{"compound": "[Co(C3H5NO2S)(H2O)3] in water", "system": "octahedral, quartet, ligand bound by 1 amine N, 1 carboxyl O and 1 thiol S; ligand, in any protonation state: L-cysteinate", "method": "B3LYP-D4/C-PCM with no outer waters", "highest harmonic wavenumber [cm-1]": 3837}
{"compound": "[Cd(H2PO4)(H2O)5]+ (solvent: water)", "system": "octahedral, singlet, ligand bound by 1 phosphoryl O, protonated at phosphoryl O ×2; ligand, in any protonation state: phosphate", "method": "B3LYP-D4/C-PCM with no outer waters", "highest harmonic wavenumber [cm-1]": 3828}
{"compound": "[Ba(NO3)(H2O)8]+ (solvent: water)", "system": "distorted capped square antiprismatic, singlet, ligand bound by 1 O; ligand, in any protonation state: nitrate", "method": "B3LYP-D4/C-PCM with no outer waters", "highest harmonic wavenumber [cm-1]": 3851}
{"compound": "[AuBr2(H2O)2]+ (solvent: water)", "system": "S = 0 state in square-planar geometry", "method": "B3LYP-D4/C-PCM with no outer waters", "highest harmonic wavenumber [cm-1]": 3737}